Task: estimate the r²SCAN result for vanadium on the titanium site (site 2 of 2) in TiSiC2 in R3m (1 out of 8).
Answer: total spin moment ms of the cell 0.996 μB and largest local spin magnetic moment μ_spin 0.214 μB

Task: estimate the r²SCAN result for a neutral gallium-on-rhodium antisite defect (next to 4 Ga, 1 Ge and 8 Rh) in Rh5Ga2Ge in Pbam (supercell of 32 atoms).
Answer: electronic DOS in a window of about ±0.4 eV centered on the Fermi energy 0.477 states/eV per atom

Task: estimate the PET-OMat-S+D3(BJ) (machine-learned potential) result for ordered CdSn0.5Ge0.5P1.5As0.5 in P1.
Answer: mean atomic volume 24.4 A^3/atom

Q: What does rev-vdW-DF2 give for Ca2ScPd3As4 in P-4m2?
A: The electronic DOS in a window of about ±0.4 eV centered on the Fermi energy is 0.383 states/eV per atom.

Task: estimate the GGA-PBEsol result for zirconium on the yttrium site in YCuSe2 in P2_1/c (1 out of 8) (remark: doubtful).
Answer: total spin moment ms of the cell 0.467 μB and largest local spin magnetic moment μ_spin 0.205 μB

Task: estimate the HSE12 result for K8BC7 in P1 (middle impurity pair) (remark: doubtful: it includes the strain energy of another functional's geometry).
Answer: pairwise interaction energy ΔE_int (positive = repulsive) -0.003 eV

Task: estimate the r²SCAN result for gallium on the nickel site (next to 6 Cu and 6 Ni) in Co2NiCu3 in P3m1 (doped with 25% gallium).
Answer: electronic DOS in a window of about ±0.4 eV centered on the Fermi energy 0.648 states/eV per atom, degree of spin polarisation around EF -53.42 %, total spin moment ms of the cell 15.65 μB and largest local spin magnetic moment μ_spin 1.877 μB

Task: estimate the r2SCAN+rVV10 result for nickel on the aluminum site in MoRu3Al2 in P4/mmm (1 out of 8) (remark: doubtful).
Answer: substitutional energy 2.41 eV

Q: What does HSE06 give for the (110) surface of Rh4Pt5Zn in P4/mmm (7.7 Å film) (remark: doubtful: it includes the strain energy of another functional's geometry)?
A: The γ_surf is 2.23 J/m².

Task: estimate the optB88-vdW result for zinc on the tantalum site in wolframite indium orthotantalate in P2/c (1 out of 4).
Answer: total spin moment ms of the cell 3 μB and largest local spin magnetic moment μ_spin 0.757 μB

Task: estimate the r2SCAN+D3(BJ) result for Sr substituting for Na in Na2H6PtO6 in P-3 (16.7% Sr).
Answer: total spin moment ms of the cell 1 μB and largest local spin magnetic moment μ_spin 0.194 μB

Q: What does r²SCAN give for Sr2NiPdIn2 in Pmn2_1?
A: The average nearest-neighbor distance around Ni (CN = 9) is 3.024 Å.